Calculated properties

alpha-quartz SiO2 (P3221), C on Si's site next to interstitial Cu, charge +2, spin 1/2, about C1 symmetry, nucleus: O with 1 Si at 1.61 Å and 1 Cu at 1.80 Å, 1.8 Å from the atom with the most spin / r2SCAN on HSE06 geometries / site spin magnetisation (Voronoi-cell integration) 0.156 electrons
zinc-blende Si0.5Ge0.5, point defect V_Si, an ordered alloy, charge -3, spin 1/2, about C2v symmetry, nucleus: Si with 4 Ge at 2.40 Å, 6.23 Å from the atom with the most spin, mean of 4 alike / PBEsol on HSE06 geometries / site spin magnetisation (Voronoi-cell integration) 0.009 electrons
Si (elemental silicon), O_i-V_Si complex, charge -1, spin 1/2, about C2v symmetry, nucleus: Si with 4 Si at 2.35 to 2.36 Å, 3.94 Å from the atom with the most spin, mean of 4 alike / HSE / site spin magnetisation (Voronoi-cell integration) 0.018 electrons / s contribution to the site's PAW-sphere spin magnetisation 0.002 electrons / p-projected spin magnetization within the atom's PAW sphere 0.006 electrons / integrated d spin density inside the atomic PAW sphere 0.001 electrons
anatase titanium(IV) oxide (I4_1/amd), point defect Fe_Ti, charge -2, spin 2, about D2d symmetry, nucleus: Ti with 6 O at 1.87 to 2.02 Å, 3.02 Å from the atom with the most spin, mean of 4 alike / HSE / site spin magnetisation (Voronoi-cell integration) -0.001 electrons / integrated d spin density inside the atomic PAW sphere -0.002 electrons